Computed values

compound, symmetry, system, theory, remark, result
dititanium trioxide, Immm, "P_O (site 1 of 2), substituted fraction x = 1/27", HSE, "doubtful: the cells may differ in a second way, such as a distortion that only some of them made, so their differences needn't come from the stated change", density of states within about 0.4 eV of the Fermi level 0.237 states/eV per atom
vanadium trifluoride, Pm3̄m, -, r2SCAN+rVV10, -, density of states within about 0.4 eV of the Fermi level 0.603 states/eV per atom; spin polarisation near the Fermi level 100 %; largest spin moment on one atom 1.655 μB
Zr₂PdGa, P4/mmm, "Al_Ga, Al doping level: 25%", GGA-PBEsol, -, density of states within about 0.4 eV of the Fermi level 0.747 states/eV per atom
Si2CGe, Pmm2, "B substituting for Si (site 6 of 6), 1 in 24", GGA-PBEsol, -, density of states within about 0.4 eV of the Fermi level 0.174 states/eV per atom
Hf₂ZrAl, P4/mmm, "Si_Al, substituted fraction x = 1/8", r²SCAN, -, density of states within about 0.4 eV of the Fermi level 0.790 states/eV per atom
Ag₃SiTe₄, Pmn2₁, "neutral V_Te (site 2 of 3), 32-atom supercell", GGA-PBEsol, -, density of states within about 0.4 eV of the Fermi level 0.400 states/eV per atom
Co₅NiAl₆, P2/m, -, r²SCAN, -, density of states within about 0.4 eV of the Fermi level 0.507 states/eV per atom
LaSc₂Zn, P4/mmm, -, HSE, -, density of states within about 0.4 eV of the Fermi level 0.871 states/eV per atom
ScPdGa, P6̄m2, "neutral V_Pd, 36-atom supercell", HISS, -, density of states within about 0.4 eV of the Fermi level 0.386 states/eV per atom
Sb₄AsTe₇, P3̄m1, "Ge_As, substituted fraction x = 1/4", r2SCAN+D3(BJ), doubtful, density of states within about 0.4 eV of the Fermi level 0.321 states/eV per atom
Y₃PtPd₂Sn₃, P31m, "neutral Pt_Pd, 27-atom supercell", r²SCAN, -, density of states within about 0.4 eV of the Fermi level 0.346 states/eV per atom
rutile VO2, P42/mnm, "Ir substituting for V, 1 in 8", optB88-vdW, -, density of states within about 0.4 eV of the Fermi level 0.465 states/eV per atom; spin polarisation near the Fermi level 76.12 %; net spin moment of the cell 5.945 μB; largest spin moment on one atom 1.065 μB
Ta₂CN, Cmc2₁, "O_N, substituted fraction x = 1/8", GGA-PBEsol, -, density of states within about 0.4 eV of the Fermi level 0.470 states/eV per atom
cobalt distannide, I4/mcm, "Ti_Sn, substituted fraction x = 1/16", v2-sregTM, -, density of states within about 0.4 eV of the Fermi level 0.557 states/eV per atom
Ba₃Sr₂Sb₃, P6₃/mcm, "neutral V_Sb, 32-atom supercell", GGA-PBEsol, -, density of states within about 0.4 eV of the Fermi level 0.599 states/eV per atom
Ru₃Rh₄Co₇, P3m1, -, GGA-PBEsol, -, density of states within about 0.4 eV of the Fermi level 1.141 states/eV per atom; spin polarisation near the Fermi level -11.73 %; shear modulus (Hill average) 132.3 GPa; Young's modulus (Hill average) 340.8 GPa; elastic constant C11 476.7 GPa; elastic constant C12 176.5 GPa
CoNi₅S₈, F4̄3m, -, SCAN+rVV10, -, density of states within about 0.4 eV of the Fermi level 0.527 states/eV per atom
ordered PdGa₀.₂₅Al₀.₇₅, R3, -, r2SCAN+rVV10+SOC, -, density of states within about 0.4 eV of the Fermi level 0.260 states/eV per atom
Sr2CuNi3Sb4, C222, -, HSE, -, density of states within about 0.4 eV of the Fermi level 0.385 states/eV per atom
AlB2-type yttrium diboride, P6/mmm, "Al_B, substituted fraction x = 1/16", vdW-DF3-opt1, -, density of states within about 0.4 eV of the Fermi level 0.356 states/eV per atom
B2 PdCu, -, "W_Cu, substituted fraction x = 1/16", r²SCAN, -, density of states within about 0.4 eV of the Fermi level 0.393 states/eV per atom
Sn₃Ge₄Si₅, Pm, "P_Ge (next to 2 Ge and 2 Si), substituted fraction x = 1/8", r²SCAN, -, density of states within about 0.4 eV of the Fermi level 0.128 states/eV per atom
Sr2Pd4GeAs3, C222, "Na substituting for Sr, 1 in 6", r2SCAN+rVV10, -, density of states within about 0.4 eV of the Fermi level 0.485 states/eV per atom
TiNi₁₂Sb₃, P4/mmm, "Au_Ni (site 2 of 5), Au doping level: 4.17%", GGA-PBEsol, -, density of states within about 0.4 eV of the Fermi level 0.711 states/eV per atom
Cr3Si-type Mo₃Sn, -, -, DFT-LDA, -, density of states within about 0.4 eV of the Fermi level 0.567 states/eV per atom
Sc2AgSi2, P4/mbm, "Er substituting for Sc, 1 in 12", GGA-PBEsol, -, density of states within about 0.4 eV of the Fermi level 0.654 states/eV per atom; spin polarisation near the Fermi level -24.23 %; net spin moment of the cell 2.629 μB; largest spin moment on one atom 2.602 μB
ScTeS, Cmcm, "Cl_Te, substituted fraction x = 1/12", GGA-PBEsol, -, density of states within about 0.4 eV of the Fermi level 0.345 states/eV per atom
AlB2-type MgB2, P6/mmm, "Nb substituting for Mg, 12.5% Nb", r2SCAN+D3(BJ)-ATM, -, density of states within about 0.4 eV of the Fermi level 0.257 states/eV per atom
NiSiP₂, P4̄m2, -, r2SCAN+rVV10, -, density of states within about 0.4 eV of the Fermi level 0.395 states/eV per atom
Ga₃Al₃NAs₅, Pm, "neutral V_Ga (site 3 of 3), 24-atom supercell", r2SCAN+D3(BJ), -, density of states within about 0.4 eV of the Fermi level 0.306 states/eV per atom
Ti₆In₂N, P4/mmm, "Pb_In, substituted fraction x = 1/8", MN15-L, -, density of states within about 0.4 eV of the Fermi level 1.061 states/eV per atom
ordered Ta₀.₅Nb₀.₅MoS₄, Pmm2, "neutral Ta_Mo (site 2 of 2), 24-atom supercell", rVV10, -, density of states within about 0.4 eV of the Fermi level 0.511 states/eV per atom